Calculated properties

When intermetallic MnCoNi2 (Pmmm, #47) (uniaxial strain ∥ [100]: -3.6%) is calculated with revPBE, the net moment is 0.0 μB per atom. When intermetallic Co7Ir3 (P3m1, #156) is calculated with DFT-PBE, the net moment is 1.3 μB per atom. When the lead ruthenium tantalum oxide Pb2RuTaO6 (P4/mmm, #123) (uniaxial strain ∥ [001]: -1%) is calculated with DFT (LDA), the net moment is 0.1 μB per atom. When the cadmium copper oxide CdCu4O5 (Cm, #8) is calculated with DFT-PBEsol, the net moment is 0.1 μB per atom. We ran vdW-DF-C09 on Li4Fe3CoS8 (R-3m) and found that its net moment is 0.2 μB per atom. When the rubidium vanadium manganese oxide RbVMnO6 (Imma, #74) (under biaxial strain of +1.5% in the (100) plane) is calculated with DFT (LDA), the net moment is 0.1 μB per atom. We ran optB88-vdW on the iron nickel selenide Fe3Ni3Se8 (C2/m, #12) (under biaxial strain of -1.5% in the (001) plane) and found that its net moment is 0.1 μB per atom. When a sheet of V2S3Se is calculated with HSEsol, the net moment is 0.3 μB per atom. We ran DFT-PBE on ordered MnS0.8Se0.2 (R3m, #160) (same cell size and shape as Cd5S4Se) and found that its net moment is 2.5 μB per atom. We ran DFT-r2SCAN on intermetallic AuCo4In3 (P-6m2, #187) and found that its net moment is 1.0 μB per atom. We ran r²SCAN+rVV10 on intermetallic TiTa2NbCo8 (R3m, #160) (uniaxial strain ∥ [0001]: -1.6%) and found that its net moment is 0.9 μB per atom. When Fe2RhAl (P4/mmm) is calculated with revPBE, the net moment is 1.1 μB per atom. We ran DFT-PBEsol on D023 MnPd3 (I4/mmm, #139) (FM state) and found that its net moment is 1.1 μB per atom. When Sr2VSO6 (P-1, #2) is calculated with DFT-r2SCAN, the net moment is 0.0 μB per atom. When the nickel vanadium arsenide NiVAs2 (Pmn21, #31) (uniaxial strain ∥ [100]: -1.6%) is calculated with DFT-PBE, the net moment is 0.2 μB per atom. When CrNbS2O10 (P4, #75) (uniaxial strain ∥ [100]: +1%) is calculated with DFT-PBEsol, the net moment is 0.2 μB per atom. We ran vdW-DF-cx on the tungsten vanadium oxide WVO4 (P21/c, #14) (AFM, alternating (001) planes) and found that its net moment is 0.0 μB per atom. When intermetallic MnFeCo2 (P2/m, #10) (under biaxial strain of -1.2% in the (010) plane) is calculated with DFT-PBEsol, the net moment is 2.0 μB per atom. We ran DFT-PBE on intermetallic Mg2LaNi6Cu3 (P63/mmc, #194) and found that its net moment is 0.0 μB per atom. When the chromium zinc telluride CrZn2Te3 (Imm2, #44) (at p = 1.5 GPa) is calculated with DFT-PBE, the net moment is 0.7 μB per atom. We ran PBE+U on the lead manganese titanium oxide PbMnTi2O6 (P4/mmm, #123) and found that its net moment is 0.5 μB per atom. We ran DFT-PBE on hexagonal MnNiGe (P63/mmc, #194) (ε_biax = -3% in the (0001) plane, all other strains zero) and found that its net moment is 0.9 μB per atom. We ran rev-vdW-DF2 on Ge2VSbTe5 (P3m1, #156) (uniaxial strain ∥ [11-20]: +0.5%) and found that its net moment is 0.2 μB per atom. When the tungsten rhenium sulfide WReS4 (P-6m2, #187) is calculated with DFT-PBE, the net moment is 0.0 μB per atom.